Simulation summary

| formula | symmetry | case | functional | remark | result |
|---|---|---|---|---|---|
| trigonal S4Se2Sn3 | P3m1 | - | revPBE | - | hole effective mass (harmonic mean over directions) 0.659 m_0 |
| luzonite Ga0.75Al0.25As | - | +2.4% biaxial strain in the (001) plane, other dimensions held | r²SCAN | - | hole effective mass (harmonic mean over directions) 0.123 m_0; strain energy per atom 13.17 meV atom⁻¹; mean biaxial stress (tension positive) 3.674 GPa |
| hexagonal Lu2O9Si3 | P63/mcm | - | LDA | doubtful | hole effective mass (harmonic mean over directions) 3.229 m_0 |
| hexagonal ordered LaI1.5Br1.5 | P-6 | -2% biaxial strain in the (11-20) plane | PBEsol | - | hole effective mass (harmonic mean over directions) 0.648 m_0; strain energy per atom 4.578 meV atom⁻¹; mean biaxial stress (tension positive) -1.063 GPa |
| rhombohedral InN4Sc2Y | R3m | -2.4% biaxial strain in the (0001) plane | r²SCAN | - | hole effective mass (harmonic mean over directions) 0.420 m_0 |
| monoclinic C6Si5Sn | Cm | -1.2% biaxial strain in the (001) plane | GFN1-xTB (tight binding) | - | hole effective mass (harmonic mean over directions) 0.908 m_0; strain energy per atom 3.827 meV atom⁻¹; mean biaxial stress (tension positive) -4.428 GPa |
| trigonal AlGa2P3 | P3m1 | on the lattice of Ga2AlAs3 | GLLB-SC | - | hole effective mass (harmonic mean over directions) 0.239 m_0 |
| cubic perovskite caesium magnesium fluoride | - | on the lattice of RbMgF3 | PBEsol | doubtful | hole effective mass (harmonic mean over directions) 1.074 m_0 |
| CdZnTe2 | R3m | +1.12% shear strain between [1-100] and [11-20] | PBEsol | - | hole effective mass (harmonic mean over directions) 0.162 m_0; strain energy per atom 0.239 meV atom⁻¹; τ 0.224 GPa |
| tetragonal SiO2 (silicon(IV) oxide) | I-4m2 | - | WC | - | hole effective mass (harmonic mean over directions) 1.971 m_0 |
| GeSiO4 | P21 | - | LDA | doubtful | hole effective mass (harmonic mean over directions) 3.491 m_0 |
| tetragonal BaHfO6SrTi | P4/mmm | - | PBEsol | doubtful | hole effective mass (harmonic mean over directions) 1.258 m_0 |
| HfZr2TiO8 | Pm | -1% uniaxial strain along [001] | PBEsol | - | hole effective mass (harmonic mean over directions) 2.529 m_0; strain energy per atom 0.277 meV atom⁻¹; uniaxial normal stress (compression negative) -0.389 GPa |
| orthorhombic Cd3Se2Te2Zn | Amm2 | -3.6% uniaxial strain along [001] | GLLB-SC | - | hole effective mass (harmonic mean over directions) 0.244 m_0 |
| orthorhombic MgTa2O6 (magnesium ditantalate) | Cmmm | - | LDA | doubtful | hole effective mass (harmonic mean over directions) 1.653 m_0 |
| orthorhombic ordered Zr0.75Ti0.25O2 | Amm2 | at 4 GPa | mBJ | doubtful | hole effective mass (harmonic mean over directions) 2.086 m_0 |
| Hf2ZrS3Se3 | P3m1 | +1.5% biaxial strain in the (0001) plane, other dimensions held | rev-vdW-DF2 | - | hole effective mass (harmonic mean over directions) 0.257 m_0; strain energy per atom 4.683 meV atom⁻¹; mean biaxial stress (tension positive) 2.171 GPa |
| tetragonal ScPO4 (scandium(III) phosphate) | I-4 | +1.6% biaxial strain in the (001) plane | PBEsol | doubtful | hole effective mass (harmonic mean over directions) 1.978 m_0 |
| Sr2OF2 | Cmmm | - | TPSS | doubtful | hole effective mass (harmonic mean over directions) 3.323 m_0 |
| GeSi11 | P3m1 | - | PBEsol | - | hole effective mass (harmonic mean over directions) 0.209 m_0; isotropic shear modulus μ (Hill approximation) 60.81 GPa; Young's modulus E in the Hill approximation 149.4 GPa; single-crystal elastic constant C11 180.3 GPa; single-crystal elastic constant C12 52.12 GPa |
| tetragonal K3O8Ta | I-42m | -1.5% biaxial strain in the (001) plane | WC | doubtful | hole effective mass (harmonic mean over directions) 3.572 m_0 |
| monoclinic AlB5P6 | Cm | +1.6% uniaxial strain along [100], other dimensions held | PBE | - | hole effective mass (harmonic mean over directions) 0.307 m_0; strain energy per atom 3.043 meV atom⁻¹; uniaxial normal stress (compression negative) 4.699 GPa |
| monoclinic TiSiO4 (titanium orthosilicate) | Cc | - | PBE | doubtful | hole effective mass (harmonic mean over directions) 3.528 m_0 |
| tetragonal ordered PbS0.5Se0.5 | P4/nmm | -0.75% biaxial strain in the (001) plane | WC | doubtful: the gap is so narrow that the bands may be inverted | hole effective mass (harmonic mean over directions) 0.106 m_0 |